| Crystal | Symmetry | System | Theory | Remark | Result |
|---|---|---|---|---|---|
| rhombohedral RuCoNi₂ | R-3m | - | optB86b-vdW | - | calculated bandgap 0.00 eV |
| monoclinic CoPtNi₃Al₃ | Pm | neutral Cᵢ, supercell of 24 atoms | GGA-PBEsol | - | electronic density of states near the Fermi level (within about 0.4 eV) 0.537 states/eV per atom |
| Zn5S4Te | I-4 | (100) surface, 4.3 Å film | HSE | - | mean nearest-neighbour (NN) spacing 2.242 Å; distance between the top and bottom atomic planes of the slab 3.699 Å; shortest interatomic contact 2.165 Å |
| MAX-phase Ti₂GaC | - | W_Ga, substituted fraction x = 1/8 | r²SCAN | - | a-axis lattice constant 3.053 Å; lattice constant c 13.38 Å; mean dopant–neighbour distance over the 12 closest atoms 2.925 Å; ΔV_atom/V_atom -0.806 % |
| monoclinic AgCdGaTe₂Se | Cc | - | r²SCAN | - | excess enthalpy over a mechanical mixture of Cc AgCdGaTe₃ and Cc AgCdGaSe₃ -2.153 meV/atom |
| tetragonal HfTiCu₃ | P4/nmm | - | GGA-PBEsol | - | compression modulus 149 GPa |
| monoclinic Y₅S₇ | C2/m | neutral Sᵢ, sulfur-rich, 36 atoms/cell | GGA-PBEsol | - | defect formation enthalpy ΔH_f -0.51 eV |
| tetragonal SrAuAs | I4₁md | (1 1 0) surface plane, 4.6 Å thin film | LDA | - | ionization potential (IP) 3.74 eV |
| orthorhombic Al₈P₇As | Amm2 | neutral Asᵢ, 32-atom supercell, elemental reference states | r²SCAN | doubtful | defect formation enthalpy ΔH_f 4.14 eV |
| orthorhombic YLuCu₂C₂ | Fmmm | - | GGA-PBEsol | - | excess enthalpy over a mechanical mixture of P42/mmc YCuC and P42/mmc LuCuC 2.556 meV/atom |
| laitakarite (Bi₄Se₃) | - | Te_Se (3-fold site), substituted fraction x = 1/12 | r²SCAN+D3(BJ) | - | calculated gap between the highest occupied and lowest unoccupied levels 0.000 eV |
| O3-NaCoO2 | R-3m | (11-20) surface, 8.7 Å film | GGA-PBEsol | doubtful | surface energy σ 1.51 J/m² |
| tetragonal CdHg₄Te₅ | I-4m2 | (1 0 0) surface plane, 9.2 Å thin film | LDA | - | electron affinity χ 4.36 eV |
| Sr2Rh3AgSb4 | P-4m2 | Ru substituting for Rh (4-fold site), 16.7% Ru | mBEEF | - | electronic density of states near the Fermi level (within about 0.4 eV) 0.543 states/eV per atom; spin polarization ratio near the Fermi energy -1.50 %; maximum site-projected spin moment 0.859 Bohr magnetons |
| tetragonal K₂CdSiTe₄ | I-42m | - | GGA-PBEsol | - | elastic stiffness c13 9.38 GPa; elastic stiffness c33 53.08 GPa; elastic stiffness c44 7.99 GPa; Poisson's ratio (Voigt–Reuss–Hill average) 0.278; speed of sound (longitudinal, polycrystalline) 2.660 km/s; transverse sound velocity v_t of the polycrystalline aggregate 1.476 km/s |
| rhombohedral Cd₄Zn₃S₅Te₂ | R3m | neutral Te_Cd (site 2 of 4), 42-atom supercell, elemental reference states | r²SCAN | - | defect formation enthalpy ΔH_f 3.23 eV |
| tetragonal Ta₃W₄ | I4/mmm | - | GGA-PBEsol | - | electronic density of states near the Fermi level (within about 0.4 eV) 0.589 states/eV per atom |
| Ca2N | R-3m | O substituting for N, 1 in 16 | HSE | - | substitutional energy -3.78 eV |
| tetragonal V₅RuFe₄ | P4/mmm | (1 1 0) surface plane, 8.1 Å thin film | GGA-PBEsol | - | electron work function 4.64 eV |
| rhombohedral Mg₃Ag₂Al₇ | R-3m | Si_Al (7-fold site), substituted fraction x = 1/28 | HSE | - | substitutional energy 0.36 eV |
| monoclinic LaY₅Ir₂O₁₄ | C2/m | - | r²SCAN | - | cell volume per atom 13.0 Å3/atom |
| InGa6As7 | I-4m2 | neutral As vacancy (site 2 of 4), 28-atom cell, from the pure elements | PBEsol+D3 | doubtful: it includes the strain energy of another functional's geometry | defect formation enthalpy ΔH_f 3.10 eV |
| monoclinic Pb₄SnSe₄Te | Cm | - | PET-OMat-S (machine-learned potential) | - | cell volume per atom 30.6 Å3/atom |
| monoclinic PbCdBr₂I₂ | C2/m | - | rVV10 | - | CBM effective mass 0.33 mₑ |